| formula | space group | functional | bulk modulus [GPa] |
|---|---|---|---|
| PdPtB | Pmn21, orthorhombic | r²SCAN | 204 |
| monoclinic Cu2SiS3 | - | r²SCAN | 89 |
| ScCuSi | Pnma, orthorhombic | r²SCAN | 121 |
| Sc2WMoC3 | Cm | r²SCAN | 172 |
| ScCoIrIn | F-43m, cubic | r²SCAN | 145 |
| RbMgAuSe2 | Cmme, orthorhombic | r2SCAN+rVV10 | 25 |
| TmBe13 | Fm-3c | r²SCAN | 115 |
| MgMn2V4O12 | C2, monoclinic | r2SCAN+U | 83 |
| KCeS2 | R-3m | r2SCAN+rVV10 | 43 |
| Fe4Ni7Rh | P-1, triclinic | r²SCAN | 200 |
| La3MgZn8 | R3m, rhombohedral | r²SCAN | 61 |
| Ca3Ir4Ga4 | I-43m, cubic | r²SCAN | 118 |
| YMgRh2 | Fm-3m | r²SCAN | 119 |
| La2YCu9 | R-3m | r²SCAN | 97 |
| Al8SiO14 | Pmc21, orthorhombic | r²SCAN | 124 |
| La2Ag3Sn2 | C2/m, monoclinic | r²SCAN | 67 |
| Sc2Rh3Sn2 | R3m, rhombohedral | r²SCAN | 143 |
| rock-salt YP | Fm-3m, cubic | r²SCAN | 90 |
| SnB2S4 | P21/c | r²SCAN | 38 |
| MgZr6In | Pm-3, cubic | r²SCAN | 92 |
| ordered SrPd2Ge0.5Si1.5 | P-4m2, tetragonal | r²SCAN | 101 |
| Ba2Sr13 | P-1, triclinic | r²SCAN | 11 |
| CuGa | P6/mmm | r²SCAN | 108 |
| LaYGa4 | P6/mmm, hexagonal | r²SCAN | 78 |
| Mg4MnTe5 | I-4 | r2SCAN+rVV10 | 40 |
| LaFeAl4 | Pmma, orthorhombic | r²SCAN | 80 |
| Hf3FeCo8 | R3m, rhombohedral | r²SCAN | 185 |
| Ag3ZnIn2 | C2/c, monoclinic | r²SCAN | 76 |
| Ca2Au3Si | Pmm2 | r²SCAN | 69 |
| LaYCo4 | Pmmm, orthorhombic | r²SCAN | 96 |
| La2Cu2Al | Immm | r²SCAN | 56 |
| C14H18CoN12O8 | P-1, triclinic | r2SCAN+rVV10 | 16 |